Calculated properties

Formula & System & Theory & Remark & Result \\
\hline
reaction Si2Cl6* → 2 SiCl3* on Si-terminated tetragonal MoSi2(112) precovered with 2.4 (CH3)3CN per nm² & cell cross-section 1.65 nm^2 & harmonic transition-state theory on RPBE//rev-vdW-DF2 & only an estimate, as no saddle converged; may be too fast, as any rise to the separated fragments isn't counted; the reactant is unbound in this method, so this means little & log10 k_fwd (s⁻¹) at 200 °C -10.1; log10 k_fwd (s⁻¹) at 300 °C -5.8; log10 k_fwd (s⁻¹) at 400 °C -2.8 \\
t-ZrO2:Ho (P42/nmc) with 6.25% Ho on the cation sublattice and 1.56% charge-compensating V_O on the O sublattice & cell and ions relaxed to zero stress, single Zr30Ho2O63 SQS cell & DFT-HSE06 & not checked against measurements & average ion-clamped dielectric constant ε_∞ 4.68 \\
hydroxylated monoclinic ZrO2 (-111) facet with 4.5 μ-OH groups per nm² & Zr atom (in C3H9NOZr; bonded to N and O, and to 3 O of the surface) of the adsorbed product of the step (O)2Zr(NEtMe)2* + H2O → (O)2Zr(NEtMe)(OH)* + HNEtMe (earlier: Zr(NEtMe)4 binds at O-H and loses NEtMe as HNEtMe, then the grafted group loses NEtMe as HNEtMe to another O-H), coverage 0.75 × 10¹⁴ cm⁻² & r2SCAN ΔSCF on r2SCAN+rVV10 geometries & not checked against measurements; the product may have lower forms; less sure for a transition metal in a compound & core-level Zr 3d5/2 binding-energy shift (relative to Zr bonded to 4 N in gaseous Zr(NEtMe)4) 0.25 eV; initial-state part of the Zr 3d5/2 shift (relative to Zr bonded to 4 N in gaseous Zr(NEtMe)4) 0.83 eV; final-state (screening) part of the Zr 3d5/2 shift (relative to Zr bonded to 4 N in gaseous Zr(NEtMe)4) -0.58 eV \\
amorphous indium gallium zinc oxide with an atomic ratio of In:Ga:Zn = 1:3:6 & O atom (bonded to 1 In and 3 Zn; 2.63 Å from the defect) at an O vacancy holding two H (charge 0; as two H on metals; the missing O was bonded to 3 In and 1 Zn; nearest metals Zn at 2.3 Å, In at 2.3 Å, In at 2.4 Å, In at 2.5 Å and In at 3.0 Å) & DFT-r2SCAN & not checked against measurements; a learned potential made the glass; with the core hole its sign may differ & initial-state O 1s core-level binding energy shift relative to the O average in the defect-free film 0.24 eV; change in the atom's initial-state O 1s binding energy on introducing the defect -0.04 eV \\